Computed values

[r2SCAN+rVV10] disordered RuO2 adlayer on Ru(0001) with surface OH coverage of 3.8 per nm² (model of native RuOx on Ru), H2O adsorbed on a full inhibitor layer of aniline (bound by aniline + OH* → C6H6N* + H2O; 3.8 per nm²), 1.57 nm² cell (remark: its electronic state is in doubt; one patch of a glass that a learned potential made): shortest distance from the molecule's O to the surface's Ru = 2.21 angstrom, shortest distance from the molecule's H to the surface's O = 1.48 angstrom, shortest distance from the molecule's O to the surface's H = 2.20 angstrom, maximum O-H bond elongation upon adsorption = 7 %, Bader net charge of the adsorbate = 0.07 e
[r2SCAN+rVV10] bare Ru(0001), RuO4 adsorbed on a full inhibitor layer of benzenethiol (bound by PhSH → C6H5S* + ½ H2; 1.9 per nm²), 1.57 nm² cell: shortest distance from the molecule's O to the surface's Ru = 2.18 angstrom, elevation of the precursor's Ru above the highest non-hydrogen atom of the undisturbed layer = 1.3 angstrom, Bader net charge of the adsorbate = -1.29 e